We ran LAK on r²SCAN geometries on an O atom (bonded to 2 In, 1 Ga and 1 Zn; 3.59 Å from the defect) at interstitial H (charge -1; as a hydroxyl; nearest metals Ga at 2.6 Å, In at 2.7 Å, In at 2.7 Å, In at 2.9 Å and Zn at 3.0 Å) in InGaZnO4 (amorphous, low density, 5.24 g/cm³) (remark: such values missed their lab check; a learned potential made the glass; metals trap two of the electrons, and in HSE06 such forms are almost never as stable as charge +1; includes a lasting rearrangement of the glass) and found that its ¹⁷O quadrupolar coupling constant C_Q is -1.95 MHz.